Simulation summary

According to DD-PBE0 on HSE06 geometries, La on Hf's site next to W on Hf's site in monoclinic HfO2 (P21/c) (charge -1, spin 1, about C1 symmetry, nucleus: Hf with 7 O at 2.05 to 2.26 Å, 3.4 Å from the atom with the most spin) has a net spin on the atom (in its Voronoi cell) of 0.004 electrons.
At the r2SCAN on HSE06 geometries level, silicon-site silver in 4H-SiC (P6$_3$mc, hexagonal) (4H polytype, charge -2, spin 1/2, on the hexagonal site of Si, about C1 symmetry, nucleus: C with 4 Si at 1.87 to 1.90 Å, 2.91 Å from the atom with the most spin) shows a net spin on the atom (in its Voronoi cell) of 0.050 electrons.
At the PBEsol on HSE06 geometries level, gallium-site ruthenium in 3C-GaP (charge -1, spin 1, about C3v symmetry, nucleus: P with 4 Ga at 2.36 to 2.38 Å, 5.98 Å from the atom with the most spin, mean of 3 alike) (remark: the ground state is unsure) shows a net spin on the atom (in its Voronoi cell) of 0.010 electrons.
According to HSE, the complex formed by substitutional gold and substitutional germanium in c-Si (charge 0, spin 3/2, about C3v symmetry, nucleus: Si with 3 Si at 2.35 Å and 1 Ge at 2.38 Å, 3.96 Å from the atom with the most spin, mean of 3 alike) (remark: the ground state is unsure) has a net spin on the atom (in its Voronoi cell) of 0.044 electrons, a net s spin on the atom (in its PAW sphere) of 0.001 electrons, a net p spin on the atom (in its PAW sphere) of 0.012 electrons and a net d spin on the atom (in its PAW sphere) of 0.004 electrons.